{"formula": "chalcopyrite ZnGeP₂", "case": "donors: 5, acceptors: 5, bias: 0.7", "xc": "Kwant, on bands from HSE06 with spin-orbit coupling", "remark": "for an indirect gap, without phonons", "tunnelling current at a reverse bias of 0.7 V [log₁₀ of A/cm²]": -0.4}